First-principles data

Calculations on K4Cu5O10 in Fmmm with r2SCAN meta-GGA yield a formation energy per atom of -1.02 eV atom⁻¹. With r2SCAN meta-GGA, we obtain for Os2W8C7 in R-3m, no. 166 a formation energy per atom of -0.09 eV atom⁻¹. Calculations on BiRhSc in F-43m, no. 216 with r2SCAN meta-GGA yield a formation energy per atom of -0.79 eV atom⁻¹. Calculations on β-VTeO4 with r²SCANh yield a formation energy per atom of -1.89 eV atom⁻¹. With r2SCAN meta-GGA, we obtain for Ti2NbNi9 in R-3m a formation energy per atom of -0.39 eV atom⁻¹. Calculations on Ba3MnSe5 in P63/m with r²SCAN+rVV10 yield a formation energy per atom of -1.75 eV atom⁻¹. With r²SCAN+rVV10, we obtain for CrBa2CsTe5 in Amm2, no. 38 a formation energy per atom of -1.27 eV atom⁻¹. Calculations on Ir3Sm2Li11 in P4/mmm, no. 123 with r2SCAN meta-GGA yield a formation energy per atom of -0.17 eV atom⁻¹. Calculations on Na2Ge in P4/nmm with DFT (PBE) yield a formation energy per atom of 0.13 eV atom⁻¹. Calculations on W2VCrO8 in Cmmm, no. 65 with r²SCAN+U yield a formation energy per atom of -2.30 eV atom⁻¹. With r2SCAN meta-GGA, we obtain for Ca5O8Cl2 in C2, no. 5 a formation energy per atom of -2.25 eV atom⁻¹. Calculations on Cr2AsO6 in P312, no. 149 with r2SCAN meta-GGA yield a formation energy per atom of -1.86 eV atom⁻¹. With r2SCAN meta-GGA, we obtain for Ta2BC in Cmcm a formation energy per atom of -0.74 eV atom⁻¹. With r2SCAN meta-GGA, we obtain for Nb7Zr3C3 in P4/mmm, no. 123 a formation energy per atom of -0.44 eV atom⁻¹. With r²SCAN+U, we obtain for RuFeSb2O8 in Imm2, no. 44 a formation energy per atom of -1.56 eV atom⁻¹. When Li3PO4 (phase not stated) is measured, the formation enthalpy is -2095.8 kJ/mol (298.15 K). Calculations on Li3PO4 in P6_3mc, no. 186 with r2SCAN meta-GGA yield a formation energy per atom of -2.57 eV atom⁻¹.